Calculated properties

[a calculation of effective masses (r2SCAN on HSE06's structure, without spin-orbit coupling)] Zn2GaSbO6 (space group R3, no. 146): mean hole mass = 3.35 mₑ, density-of-states mass of the electrons = 0.25 mₑ, electron mass in the lightest direction = 0.25 mₑ, electron mass in the heaviest direction = 0.25 mₑ, electrons' distance to the next band at their edge = 4.38 eV, density-of-states mass of the holes = 7.10 mₑ
[r2SCAN, averaged at 300 K] Cu3Al3Ge8Se14 (space group C2, no. 5): mean hole mass = 1.20 mₑ
[a calculation of effective masses (r2SCAN on HSE06's structure, without spin-orbit coupling)] PtGeS (space group Pca21): mean hole mass = 0.42 mₑ, density-of-states mass of the electrons = 0.69 mₑ, electron mass in the lightest direction = 0.22 mₑ, electron mass in the heaviest direction = 0.38 mₑ, electrons' distance to the next band at their edge = 0.64 eV, density-of-states mass of the holes = 1.21 mₑ
[r2SCAN+D4, averaged at 300 K] 2H-CdI2 (space group P-3m1, no. 164): mean hole mass = 0.96 mₑ
[r2SCAN+rVV10, averaged at 300 K] ZrRhBi (space group F-43m): mean hole mass = 0.53 mₑ
[r2SCAN, averaged at 300 K] BiSCl (space group Pnma, no. 62): mean hole mass = 1.48 mₑ
[a calculation of effective masses (r2SCAN on HSE06's structure, without spin-orbit coupling)] α-TeO2 (space group P4_12_12, no. 92): mean hole mass = 2.819 mₑ, density-of-states mass of the electrons = 2.642 mₑ, electron mass in the lightest direction = 0.992 mₑ, electron mass in the heaviest direction = 1.271 mₑ, electrons' distance to the next band at their edge = 1.14 eV, density-of-states mass of the holes = 7.104 mₑ
[r2SCAN+D4, averaged at 300 K] LuCuSeS (space group P21/m): mean hole mass = 0.87 mₑ
[r2SCAN+rVV10, averaged at 300 K] Mn2ZnAs2 (space group C2/m, no. 12): mean hole mass = 0.88 mₑ